Computed values

Calculations on CoPd3 (space group P4/nmm, No. 129) with SevenNet-0 (machine-learned potential) yield an average volume per atom of 14.4 Å3/atom.